At the r²SCAN+D3(BJ) level, K2Pd3Se4 (Fmmm, No. 69) (remark: without LO-TO splitting) shows a highest Γ-point phonon frequency of 257 cm⁻¹.